Simulation summary

Formula & Case & Theory & Ge-Si distance (bond to the leaving group) [Å] & Magnitude of the imaginary frequency [cm-1] \\
\hline
second transition state in the aqueous oxidation of the Ge-Si bond of Ge(SiH3)2(OH)-SiH3 (a cluster model of SiGe) by H2O2 with HCl & 3 further explicit waters, etchant at 1 mol/L, its parts already together, multistep oxidation; at this point: Ge-Si breaks & B3LYP-D4/C-PCM & 2.575 & 136 \\